Crystal	Method	Remark	Electron barrier [eV]	Hole barrier [eV]
Fm-3m ScSb(100) on Fd-3m MgSc2S4(110)	r2SCAN+rVV10 with HSE06 band edges	this method failed a lab check: a barrier's change between two metals on one substrate	0.22	2.39